Computed values

Q: What does r²SCAN+rVV10 give for ordered Mg0.25Zn0.75Te (space group I-42m)?
A: The square root of the per-axis mean-square displacement (MSD) of Mg at 0 K is 0.062 Å, the square root of the per-axis mean-square displacement (MSD) of Zn at 0 K is 0.051 Å and the square root of the per-axis mean-square displacement (MSD) of Te at 0 K is 0.040 Å.

Q: What does r²SCAN+rVV10 give for TeSe2 (space group P21)?
A: The square root of the per-axis mean-square displacement (MSD) of Te at 0 K is 0.045 Å and the square root of the per-axis mean-square displacement (MSD) of Se at 0 K is 0.051 Å.

Q: What does r²SCAN give for Mn2SrP2 (space group I4/mmm)?
A: The square root of the per-axis mean-square displacement (MSD) of Sr at 0 K is 0.048 Å, the square root of the per-axis mean-square displacement (MSD) of Mn at 0 K is 0.045 Å and the square root of the per-axis mean-square displacement (MSD) of P at 0 K is 0.051 Å.

Q: What does r²SCAN give for hexagonal SnNi3?
A: The square root of the per-axis mean-square displacement (MSD) of Ni at 0 K is 0.042 Å and the square root of the per-axis mean-square displacement (MSD) of Sn at 0 K is 0.033 Å.

Task: estimate the r²SCAN result for barium tetrapolyphosphate (Ba3P4O13) (space group P-1).
Answer: square root of the per-axis mean-square displacement (MSD) of Ba at 0 K 0.040 Å, square root of the per-axis mean-square displacement (MSD) of P at 0 K 0.044 Å and square root of the per-axis mean-square displacement (MSD) of O at 0 K 0.064 Å

Q: What does r²SCAN give for SnAg2SrF8 (space group P2/m)?
A: The square root of the per-axis mean-square displacement (MSD) of Ag at 0 K is 0.049 Å, the square root of the per-axis mean-square displacement (MSD) of Sr at 0 K is 0.045 Å, the square root of the per-axis mean-square displacement (MSD) of Sn at 0 K is 0.038 Å and the square root of the per-axis mean-square displacement (MSD) of F at 0 K is 0.069 Å.

Task: estimate the r²SCAN result for InHg2CuS4 (space group Pmn21).
Answer: square root of the per-axis mean-square displacement (MSD) of Cu at 0 K 0.055 Å, square root of the per-axis mean-square displacement (MSD) of Hg at 0 K 0.046 Å, square root of the per-axis mean-square displacement (MSD) of In at 0 K 0.042 Å and square root of the per-axis mean-square displacement (MSD) of S at 0 K 0.053 Å

Task: estimate the r²SCAN result for Sr5Al9 (space group R-3m).
Answer: square root of the per-axis mean-square displacement (MSD) of Sr at 0 K 0.045 Å and square root of the per-axis mean-square displacement (MSD) of Al at 0 K 0.058 Å

Q: What does r²SCAN+rVV10 give for Ga2Mg2Te2S3 (space group P-3m1)?
A: The square root of the per-axis mean-square displacement (MSD) of Mg at 0 K is 0.064 Å, the square root of the per-axis mean-square displacement (MSD) of Ga at 0 K is 0.045 Å, the square root of the per-axis mean-square displacement (MSD) of Te at 0 K is 0.040 Å and the square root of the per-axis mean-square displacement (MSD) of S at 0 K is 0.055 Å.

Task: estimate the r²SCAN+U result for Fe3O2(PO4)2 (space group P21/c).
Answer: square root of the per-axis mean-square displacement (MSD) of Fe at 0 K 0.040 Å, square root of the per-axis mean-square displacement (MSD) of P at 0 K 0.039 Å and square root of the per-axis mean-square displacement (MSD) of O at 0 K 0.059 Å

Task: estimate the r²SCAN result for Ba5Os3O15Cl (space group P63cm).
Answer: square root of the per-axis mean-square displacement (MSD) of Ba at 0 K 0.039 Å, square root of the per-axis mean-square displacement (MSD) of Os at 0 K 0.031 Å, square root of the per-axis mean-square displacement (MSD) of Cl at 0 K 0.070 Å and square root of the per-axis mean-square displacement (MSD) of O at 0 K 0.064 Å

Task: estimate the r²SCAN+rVV10 result for fibrous red elemental phosphorus.
Answer: square root of the per-axis mean-square displacement (MSD) of P at 0 K 0.055 Å

Q: What does r²SCAN+rVV10 give for Tl2SiSe3 (space group P-1)?
A: The square root of the per-axis mean-square displacement (MSD) of Tl at 0 K is 0.050 Å, the square root of the per-axis mean-square displacement (MSD) of Si at 0 K is 0.051 Å and the square root of the per-axis mean-square displacement (MSD) of Se at 0 K is 0.051 Å.

Q: What does r²SCAN+rVV10 give for BaBiCuSe3 (space group P21/m)?
A: The square root of the per-axis mean-square displacement (MSD) of Ba at 0 K is 0.041 Å, the square root of the per-axis mean-square displacement (MSD) of Bi at 0 K is 0.037 Å, the square root of the per-axis mean-square displacement (MSD) of Cu at 0 K is 0.058 Å and the square root of the per-axis mean-square displacement (MSD) of Se at 0 K is 0.045 Å.

Q: What does r²SCAN give for RuTiP (space group P-62m)?
A: The square root of the per-axis mean-square displacement (MSD) of Ti at 0 K is 0.044 Å, the square root of the per-axis mean-square displacement (MSD) of Ru at 0 K is 0.035 Å and the square root of the per-axis mean-square displacement (MSD) of P at 0 K is 0.044 Å.

Q: What does r²SCAN+U give for CrMoSiO6 (space group P42nm)?
A: The square root of the per-axis mean-square displacement (MSD) of Cr at 0 K is 0.034 Å, the square root of the per-axis mean-square displacement (MSD) of Mo at 0 K is 0.029 Å, the square root of the per-axis mean-square displacement (MSD) of Si at 0 K is 0.039 Å and the square root of the per-axis mean-square displacement (MSD) of O at 0 K is 0.049 Å.

Task: estimate the r²SCAN+rVV10 result for nevskite (BiSe) (space group P-3m1).
Answer: square root of the per-axis mean-square displacement (MSD) of Bi at 0 K 0.038 Å and square root of the per-axis mean-square displacement (MSD) of Se at 0 K 0.045 Å

Q: What does r²SCAN give for PdCaF4 (space group I4/mcm)?
A: The square root of the per-axis mean-square displacement (MSD) of Ca at 0 K is 0.048 Å, the square root of the per-axis mean-square displacement (MSD) of Pd at 0 K is 0.035 Å and the square root of the per-axis mean-square displacement (MSD) of F at 0 K is 0.062 Å.

Q: What does r²SCAN+U give for MnSc2SnO6 (space group R3)?
A: The square root of the per-axis mean-square displacement (MSD) of Mn at 0 K is 0.044 Å, the square root of the per-axis mean-square displacement (MSD) of Sc at 0 K is 0.040 Å, the square root of the per-axis mean-square displacement (MSD) of Sn at 0 K is 0.031 Å and the square root of the per-axis mean-square displacement (MSD) of O at 0 K is 0.054 Å.

Task: estimate the r²SCAN result for TmLiKF5 (space group P21/c).
Answer: square root of the per-axis mean-square displacement (MSD) of K at 0 K 0.057 Å, square root of the per-axis mean-square displacement (MSD) of Li at 0 K 0.083 Å, square root of the per-axis mean-square displacement (MSD) of Tm at 0 K 0.031 Å and square root of the per-axis mean-square displacement (MSD) of F at 0 K 0.063 Å

Task: estimate the r²SCAN result for calcium scandium germanate garnet.
Answer: square root of the per-axis mean-square displacement (MSD) of Ca at 0 K 0.047 Å, square root of the per-axis mean-square displacement (MSD) of Sc at 0 K 0.040 Å, square root of the per-axis mean-square displacement (MSD) of Ge at 0 K 0.034 Å and square root of the per-axis mean-square displacement (MSD) of O at 0 K 0.055 Å

Q: What does r²SCAN give for cobalt triphosphide skutterudite?
A: The square root of the per-axis mean-square displacement (MSD) of Co at 0 K is 0.033 Å and the square root of the per-axis mean-square displacement (MSD) of P at 0 K is 0.042 Å.

Q: What does r²SCAN give for trizirconium tetranitride (Zr3N4) (space group R-3m)?
A: The square root of the per-axis mean-square displacement (MSD) of Zr at 0 K is 0.035 Å and the square root of the per-axis mean-square displacement (MSD) of N at 0 K is 0.054 Å.

Q: What does r²SCAN+rVV10 give for K3Ca2UTe6 (space group C2/m)?
A: The square root of the per-axis mean-square displacement (MSD) of K at 0 K is 0.065 Å, the square root of the per-axis mean-square displacement (MSD) of Ca at 0 K is 0.056 Å, the square root of the per-axis mean-square displacement (MSD) of U at 0 K is 0.032 Å and the square root of the per-axis mean-square displacement (MSD) of Te at 0 K is 0.042 Å.